At the PBEsol level, Pb2ZrSnO6 in P4mm (-1.2% uniaxial strain along [001]) shows a hole conductivity effective mass (directional harmonic mean) of 0.662 m₀, a strain energy per atom of 1.279 meV atom⁻¹ and a uniaxial stress (tension positive) of -2.279 GPa.

According to PBE, B2NP in R3m, No. 160 has a hole conductivity effective mass (directional harmonic mean) of 0.304 m₀.